DFT results

Formula, Symmetry, System, Theory, Remark, Result
Zr3SSe5, P31m, -, r²SCAN+D3(BJ), -, average volume per atom 25.1 Å^3/atom
ZnGdPtGe2, I-4m2, on the lattice of MgGdPtGe2, AM05+U, -, net spin moment 1.41 Bohr magnetons per atom
β-bismuth tetratitanate, -, +1% uniaxial strain along [010], PET-OMAD-S (machine-learned potential), without LO-TO splitting, highest phonon wavenumber at q = 0 (without LO–TO splitting) 861 cm⁻¹
YTlSe2, P6_3/mmc, -1% biaxial strain in the (0001) plane, TASK, -, calculated E_g^dir 3.363 eV